Computed values

cubic InMg2Mn (space group Fm-3m, no. 225) was studied in PBE, where its lowest optical phonon frequency at Γ (imaginary shown as negative) equals 99.32 cm-1.

hexagonal Sn3CuIn2 (space group P63/mmc, no. 194) was studied in MACE-MPA-0 (machine-learned potential), where its lowest optical phonon frequency at Γ (imaginary shown as negative) equals 23.14 cm-1.